Simulation summary

Ag$_2$Au$_9$Sb (P4/mmm, #123) was studied in r2SCAN meta-GGA, where its real relative permittivity (n² − k²) at 633 nm equals -14 and its imaginary part of the dielectric constant at a wavelength of 633 nm equals 10. manganotapiolite (MnO$_6$Ta$_2$) was studied in r2SCAN+U, where its electron effective mass for density of states calculations equals 2.5 m_0, its N$_c$ at 300 K equals 9.7e+19 cm^-3, its gap to the next-higher conduction band in the same spin channel equals 0.05 eV, its hole effective mass equals 4.6 m_0, its density of states effective mass of holes equals 3.6 m_0 and its effective density of states at the valence band edge at 300 K equals 1.7e+20 cm^-3. Ba2ScF8 (C2/m) was studied in r2SCAN meta-GGA, where its theoretical derivative of the smallest direct gap with respect to ln V equals 0.70 eV, its logarithmic volume derivative of the magnetic moment equals 0.03 and its hydrostatic bulk modulus equals 27.4 GPa. Within r2SCAN+rVV10, ClCr$_2$ITe$_2$ (Pmm2, #25) is found to have an iodine 5p occupation number per atom of 5.3, an I 5p-band center vs. E$_F$ (occupied states) of -2.60 eV, a chlorine 3p occupation number per atom of 5.5 and a Cl 3p-band center vs. E$_F$ (occupied states) of -3.84 eV. 3R-CS$_2$Ta$_2$ was studied in r2SCAN+rVV10, where its unscreened Drude plasma energy equals 4.21 eV, its minimum unscreened ħω_p over polarizations equals 1.54 eV, its energy of the lowest plasmon mode equals 1.89 eV, its transparency bandwidth above the plasmon resonance equals 0.00 eV, its total solar absorptance of an opaque surface equals 51 % and its visible light transmittance of a 10 nm film equals 59 %. Within r2SCAN meta-GGA, InO$_3$Ta (C2/m, #12) is found to have an average QTAIM atomic volume of In of 31.3 Å^3, an average QTAIM atomic volume of Ta of 9.3 Å^3 and an average QTAIM atomic volume of O of 14.8 Å^3. Within r2SCAN meta-GGA, CGeTi$_3$ (Cmcm, #63) is found to have a cell volume per atom of 13.8 Å^3/atom. 1T-CCl$_2$Sc$_2$ was studied in r2SCAN+rVV10, where its electron effective mass for density of states calculations equals 2.0 m_0, its N$_c$ at 300 K equals 7.1e+19 cm^-3, its energy offset of the second conduction band from the first equals 2.95 eV, its hole effective mass equals 1.9 m_0, its density of states effective mass of holes equals 4.1 m_0 and its effective density of states at the valence band edge at 300 K equals 2.1e+20 cm^-3. GdH$_2$I$_4$U (P-6m2, #187) was studied in r2SCAN+rVV10 shifted to the HSE06 gap, where its refractive index at 589 nm (E ⊥ c) equals 2.92 and its index of refraction along c at a wavelength of 589 nm equals 2.34. As$_2$CsCuK$_4$ (P6$_3$/mmc, #194) was studied in r2SCAN+rVV10, where its energy separation between the two highest valence bands equals 0.00 eV. AsBiO$_3$ (P2$_1$/c, #14) was studied in r2SCAN shifted to the HSE06 gap, where its n$_∞$ equals 2.20, its ε$_{inf}$ equals 4.86, its refractive index n (λ = 589 nm) equals 2.30, its Δn(λ → ∞) equals 0.055, its birefringence Δn at 589 nm equals 0.064 and its Abbe's number equals 17. PtSrTi (P4/nmm, #129) was studied in r2SCAN meta-GGA, where its shear elastic modulus equals 25.1 GPa, its modulus of elasticity in tension equals 65.0 GPa, its Poisson's coefficient ν equals 0.30, its ρ$_{calc}$ equals 7.34 g/cm³, its hydrostatic bulk modulus equals 45.9 GPa and its elastic anisotropy index Aᵁ equals 1.0. Within r2SCAN meta-GGA, AuRhZr$_2$ (Amm2, #38) is found to have an incompressibility of 156 GPa. Cu$_3$Ga$_2$Mg$_2$ (C2/m, #12) was studied in r2SCAN meta-GGA, where its ε$_2$^inter(3 eV) equals 11 and its ε$_2$^inter(5 eV) equals 5.2. Co$_4$Si$_2$Zr (P4$_2$/mnm, #136) was studied in r2SCAN meta-GGA, where its shear elastic modulus equals 69.1 GPa, its modulus of elasticity in tension equals 184 GPa, its Poisson's coefficient ν equals 0.33, its ρ$_{calc}$ equals 7.19 g/cm³, its hydrostatic bulk modulus equals 178 GPa and its elastic anisotropy index Aᵁ equals 2.3. Within r2SCAN+rVV10, AsLa$_7$P$_5$ (Cmcm, #63) is found to have an As 4p-band center vs. E$_F$ (occupied states) of -2.56 eV, a phosphorus 3p occupation number per atom of 3.8 and a P 3p-band center vs. E$_F$ (occupied states) of -2.43 eV.